Calculated properties

formula & space group & system & method & remark & result \\
\hline
polar orthorhombic (Pca21) HfO2 with Ca on 6.25% of the cation sites and compensating vacancies on 3.12% of the O sites & - & (001) film, biaxial strain ε = 0%, one Hf30Ca2O62 quasirandom cell, lowest-lying unconstrained +P to −P path found, 32 f.u. & DFT-PBEsol & not checked against measurements; the path passes a structure below both polar states & polarization reversal barrier 28.0 meV per formula unit \\
wurtzite GaN & - & Cd_{Ga}-In_{Ga} associate, charge +1, spin 1, about C1 symmetry, nucleus: Ga with 4 N at 1.93 to 1.94 Å, 3.89 Å from the atom with the most spin & DD-PBE0 on HSE06 geometries & the isotropic part lacks core polarization & gallium-69 contact hyperfine constant -38.2 MHz; Ga-69 dipolar hyperfine constant A_dip (A∥ = A_iso + 2A_dip) 0.85 MHz \\
diamond cubic Si & #227 & Te_{Si}-Va_{Si} associate, energetically preferred configuration in each charge state & DD-r2SCAN & - & relaxation volume (charge state -1, electron reservoir at the VBM) -7.3 Å^3; defect relaxation volume in charge state -1 at EF = E_CBM -4.5 Å^3; lower bound over defect orientations of the formation energy change per unit tensile biaxial strain in the (001) plane, charge -1, Fermi level at VBM 29 meV/%; max. slope of formation energy vs. (001) biaxial tensile strain across orientational variants of the defect, q = -1, EF = VBM 112 meV/%; lowest slope of formation energy vs. tensile strain among defect orientations, uniaxial stress along [110], charge -1, Fermi level at the valence band maximum 0 meV/%; max ∂E_form/∂ε for [110] uniaxial stress, tension positive, maximum taken over orientations, charge state q = -1, εF = VBM 91 meV/% \\
4H-SiC & #186 & Al_{Si}-C_{Si} associate, 4H polytype, charge 0, spin 1/2, on the quasi-cubic site of Si and the quasi-cubic site of Si, about C1 symmetry, nucleus: Si with 4 C at 1.86 to 1.94 Å, 1.94 Å from the atom with the most spin & r2SCAN on HSE06 geometries & the isotropic part lacks core polarization & Si-29 contact hyperfine constant 20.2 MHz; anisotropic HF interaction constant b for ²⁹Si (defined by A∥ = a + 2b) -0.36 MHz \\
gas-phase reaction CH3C(CH2)CCH → CH2C(CH2)CCH + H & - & - & a collision-limit estimate on CCSD(T)//PBE0-D3(BJ) with Lindemann falloff & not checked against measurements; the program warned about an electronic state & upper bound on the rate constant as log10(k/s⁻¹), 300 °C, 100 Pa N2 -17.6 \\
beta-Si3N4 (0001) (clean surface) & - & C atom (in CO; bonded to O, and to N and Si of the surface) of reacted Mo(CO)6 (split into C5MoO5 (on N and Si) and CO (on N and Si)), surface coverage 0.67 nm⁻² & r2SCAN on r2SCAN+rVV10 geometries & the surface is metastable, as it has a lower form; other products may be lower; less sure, as electrons probably drifted into a level that the hole pulls down & final-state partial charge on C from Bader analysis, including the charge of the core hole 0.06 e; screening electrons gained by the adsorbate with the core hole (Bader count, which overstates charge transfer) 0.96 \\
Ni2Si & #62 & bromine trapped by the nickel vacancy, most stable inequivalent Ni site, Br with 9 Ni and 1 Si neighbours, one Si atom relocated from its own site to the Ni sublattice, energy includes forming the vacancy, Br supplied by HBr with H2 released, removed Ni relative to elemental Ni & RPBE on rescaled r2SCAN geometries & not checked against measurements & heat of solution without zero-point correction 6.15 eV; ZPE-corrected solution energy (ZPE from r2SCAN) 6.15 eV \\
rutile SnO2 & #136 & Pt_{Sn} defect, charge +1, spin 1/2, about D2h symmetry, nucleus: Sn with 6 O at 2.06 to 2.07 Å, 5.87 Å from the atom with the most spin, mean of 4 alike & PBEsol on HSE06 geometries & the isotropic part lacks core polarization & isotropic ¹¹⁹Sn hyperfine coupling constant A_iso 4.08 MHz; anisotropic part (A∥ − a)/2 of the ¹¹⁹Sn hyperfine interaction -0.05 MHz \\
the reaction SiFCH3* → CH3* + SiF* on Si-terminated ZrSi2(021) (axes c < a < b) & - & - & harmonic transition-state theory on r2SCAN+rVV10//rev-vdW-DF2 & the same calculation in rev-vdW-DF2 missed its lab check on barriers & log10 kf(200 °C) in s⁻¹ -2.7; log10 kf(300 °C) in s⁻¹ -0.1; log10 kf(400 °C) in s⁻¹ 1.7; log10 of the backward rate constant in site⁻¹ s⁻¹ at 300 °C and unit coverages -4.8 \\
the gas-phase dissociative ionization e⁻ + Sc(iPr)Cl2 → Sc(iPr)Cl + Cl⁺ + 2 e⁻ & - & - & r2SCAN-D4//ωB97X-D3(BJ) & not checked against measurements & thermodynamic energy threshold E_thr at 0 K 18.42 eV \\
alpha-quartz GeO2 & - & P_{Ge}-Va_{Ge} associate, C1-symmetric defect with net charge -1 & DFT (r2SCAN) & further local modes may be missing & defect bond length d_P-O (shortest) 1.463 Å; length of the defect's O-O bond 1.470 Å; total spin moment m_spin 0 μB \\
tetragonal perovskite TiBaO3 & - & Au_{Ti} defect & r2SCAN with HSE06 band edges & the perfect host is probably unstable at 0 K & no-phonon line energy for electron trapping by the defect in charge state +1 1.90 eV; structural relaxation energy after a defect of charge +1 captures an electron 1.21 eV; mean phonon energy ħω for electron capture at q = +1 66 meV; lower bound on the HR factor for electron capture at charge +1 18.1; classical electron capture barrier ΔEb (initial charge +1) 0.10 eV \\
reaction Cu(iPr-amd)* → Cu* + iPr-amd* on Al-terminated θ-CuAl2(001) precovered with 0.5 iPr-amd per nm² & - & 1.83 nm² cell, iPr-amd: N,N'-diisopropylacetamidinate & r2SCAN+rVV10//rev-vdW-DF2 & the same calculation in rev-vdW-DF2 missed its lab check on clean surfaces' barriers; the surface itself rearranges; the barrier may be far too high, as the top wasn't joined to the reactant; no saddle, as the path falls straight to the products & barrier along the proposed path, relative to the adsorbed reactant 0.39 eV; energy of the highest point on the proposed path relative to the gas-phase reactant -4.21 eV \\
amorphous In-Ga oxide (In:Ga = 1:2) & - & In atom (bonded to 4 O; to 5 O without the defect; 2.86 Å from the defect) at an O vacancy holding two H (charge 0; as two H on metals; the missing O was bonded to 2 In and 1 Ga; nearest metals Ga at 1.9 Å, Ga at 2.7 Å, In at 2.9 Å, Ga at 3.2 Å and In at 3.3 Å) & DFT (r2SCAN) & such values missed their lab check, which had only other elements; a learned potential made the glass & ¹¹⁵In quadrupolar coupling constant C_Q -180 MHz; quadrupolar asymmetry 0.64 \\
a-SiO2 terminated by OH at an areal density of 4.1 nm⁻² & - & band of the rock of CH3 bonded to N (mixed with the antisymmetric deformation of CH3 bonded to N; the highest in wavenumber of 3 such; one mode per cell) at the reacting site before the step O-H* + (O)2Hf(C5H5)(NMe2)* → (O)3Hf(C5H5)* + HNMe2 (earlier: HfCp(NMe2)3 binds at O-H and loses NMe2 as HNMe2, then the grafted group loses NMe2 as HNMe2 to another O-H), simulation cell of 1.5 nm² & r2SCAN+rVV10 & such values missed their lab check in r2SCAN+rVV10; one small patch, and a learned potential made the glass & harmonic normal-mode frequency 1278 1/cm \\
Ga2O3 in the amorphous phase & - & Ga atom (bonded to 4 O; to 5 O without the defect; 3.61 Å from the defect) at an O vacancy with one H 2.5 Å away (charge -1; as H on metal; the missing O was bonded to 3 Ga; the metals nearest to the vacant site are Ga at 1.1 Å, Ga at 1.6 Å, Ga at 2.5 Å, Ga at 3.1 Å and Ga at 3.4 Å) & HSE06 on r2SCAN geometries & such values missed their lab check; a learned potential made the glass; metals trap two of the electrons & ⁷¹Ga NMR quadrupolar coupling parameter C_Q 11.5 MHz \\
Al3Nb & #139 & sulfur hopping between interstitial positions, along the fastest axis, almost isotropic, H2S and H2 partial pressures of 1 bar each, dilute-solution approximation, compound formation neglected & r2SCAN+rVV10 + harmonic transition-state theory on rescaled r2SCAN geometries and vibrations & not checked against measurements; reaching this path from the most stable site may cost more & base-10 logarithm of the permeability in atoms per meter per second at 100 °C -47.0; base-10 logarithm of the permeability in atoms per meter per second at 400 °C -17.2; base-10 logarithm of the permeability in atoms per meter per second at 800 °C -3.2 \\
a Si dangling bond (backed by three Si) near the interface of Al2O3 on Si(001) & - & 0.9 Å into the Si from interface 1, the upper (001) face of Si against Al2O3, total charge -1, reaction: Si-H + H in a bond of the channel → bare Si + H2 & HISS & one path at one site in one model; the bonds that change differ from those named; the same calculation in HSE06 missed its lab check & Ea (forward) 2.32 eV \\
a-GaZnO (Ga:Zn = 2:1) & - & O atom (neighbours Ga at 1.83 Å (which has 4 O), Ga at 1.84 Å (5 O), Zn at 2.16 Å (6 O)), sample 1, generated by quenching, no defect introduced, smeared by 1 eV, energy axis anchored to the peak position measured for ZnO & r2SCAN with half a core hole & not checked against measurements; a learned potential made the glass & O K-edge absorption intensity at the top of peak 1 of 2 (as a cross section) 1.07 Mb; peak absorption cross section at the oxygen K edge (2nd peak out of 2) 0.94 Mb \\
monoclinic HfO2 & P21/c & S on O's site next to Sr on Hf's site, in its lowest form at each charge & DFT (r2SCAN) & its two charges lie on unlike sites or axes; not checked against measurements & (2+/0) transition level above the valence band 1.27 eV; shift per unit pressure of the (+2/0) defect level measured from the valence band edge, ET − EV -9 meV/GPa; pressure coefficient of the (+2/0) transition level relative to the conduction band, as depth below the CBM 15 meV/GPa \\
TaLiO3 & #161 & (01-12) cleavage through a layer of interstitial H, LiNbO3 type, 7.12 H nm⁻² or 2 per 2D primitive cell, neutral, cut at 1.03 Å plane spacing, Li/O terminations & DFT (r2SCAN) & not checked against measurements; may depend on the slab's thickness & relaxed ΔW_sep per H atom (bulk-to-surface E_seg, negative if embrittling) -1.19 eV; relative shift of the relaxed separation work from the pure-crystal value -61.9 %; relaxed work of separation W_sep (both surfaces combined) 0.833 J/m² \\
zincite (ZnO) & - & N_{O}-S_{O} associate, C1-symmetric defect with net charge -1 & DFT (r2SCAN) & - & ⟨d(N–Zn)⟩ over 4 Zn neighbors of the defect N 1.904 Å; total spin moment m_spin 0 μB \\
a-InGaO (In:Ga = 1:1) & - & In atom (bonded to 6 O at 2.12 to 2.31 Å), quenched, defect-free, sample ID 8 & HSE06 on r2SCAN geometries & such values missed their lab check, which had only other elements; a learned potential made the glass & ¹¹⁵In quadrupolar coupling constant C_Q -215 MHz \\
SiIOCH(CH3)2(ads) → SiOCH(CH3)2(ads) + I(ads) on Ti5Si3(0001) with mixed Si/Ti termination & - & - & rev-vdW-DF2 & the program warned about an electronic state & stretched Si-I bond length in the TS geometry (bond breaking) 3.35 Å; absolute value of the transition-state imaginary frequency, frozen slab 18 1/cm; Q_ads^TS (Bader, net) -0.87 e; E_ZPE(TS) − E_ZPE(IS) -0.02 eV \\